According to MACE-MPA-0 (machine-learned potential), orthorhombic InPtSr (No. 62) has a volume of 25.3 Å³ per atom.

At the r²SCAN level, tetragonal ordered Cs1.5Rb0.5O (No. 115) shows a volume of 29.7 Å³ per atom.